Simulation summary

## near-interfacial V_O defect with one N atom added, a-Al2O3 on a-InGa3Zn2O8, 1.2 Å into the amorphous Al2O3 from interface 1
HSE results
remark: one site in one model; this method missed its lab check
(+2/+1) charge transition level above the a-InGa3Zn2O8 VBM: 1.44 eV